Calculated properties

FrKPo4 [P4/mmm] | r2SCAN+rVV10 | theoretical electronic band gap E<sub>g</sub> with SOC included 0.00 eV
Sc<sub>6</sub>Ge<sub>2</sub>Te<sub>3</sub>Se [C2/m] | hybrid DFT (HSE06) | theoretical electronic band gap E<sub>g</sub> with SOC included 0.00 eV
TaNiPtCu [I-4m2] | DFT (r2SCAN) | theoretical electronic band gap E<sub>g</sub> with SOC included 0.00 eV
Sr3Hf2ZrAs6 [C2/m] | hybrid DFT (HSE06) | theoretical electronic band gap E<sub>g</sub> with SOC included 0.00 eV
ScIrZnGa [F-43m] | DFT (r2SCAN) | theoretical electronic band gap E<sub>g</sub> with SOC included 0.00 eV
Ag2TeSe3 [Immm] | hybrid DFT (HSE06) | theoretical electronic band gap E<sub>g</sub> with SOC included 0.00 eV
Mg<sub>4</sub>TaNb<sub>3</sub>N<sub>8</sub> [R-3m] | DFT (r2SCAN) | theoretical electronic band gap E<sub>g</sub> with SOC included 0.00 eV
TaPdAu4 [C2/m] | DFT (r2SCAN) | theoretical electronic band gap E<sub>g</sub> with SOC included 0.00 eV
FrAmSe<sub>4</sub> [P4/nbm] | r2SCAN+rVV10 | theoretical electronic band gap E<sub>g</sub> with SOC included 0.00 eV
HfZrAs2Te2 [Imm2] | DFT (r2SCAN) | theoretical electronic band gap E<sub>g</sub> with SOC included 0.00 eV
Hf<sub>2</sub>IrSi<sub>2</sub> [P4/mbm] | DFT (r2SCAN) | theoretical electronic band gap E<sub>g</sub> with SOC included 0.00 eV
Zr<sub>6</sub>AuAl [P4/mmm] | DFT (r2SCAN) | theoretical electronic band gap E<sub>g</sub> with SOC included 0.00 eV
Mg<sub>2</sub>Pt<sub>3</sub>Si [R-3m] | hybrid DFT (HSE06) | theoretical electronic band gap E<sub>g</sub> with SOC included 0.00 eV
Sc<sub>8</sub>CTe<sub>4</sub>Se<sub>3</sub> [R-3m] | DFT (r2SCAN) | theoretical electronic band gap E<sub>g</sub> with SOC included 0.00 eV
Sc<sub>2</sub>Au<sub>4</sub>Zn<sub>5</sub> [Fmmm] | DFT (r2SCAN) | theoretical electronic band gap E<sub>g</sub> with SOC included 0.00 eV
Sr<sub>2</sub>Pd<sub>3</sub>ZnSb<sub>4</sub> [P-4m2] | hybrid DFT (HSE06) | theoretical electronic band gap E<sub>g</sub> with SOC included 0.00 eV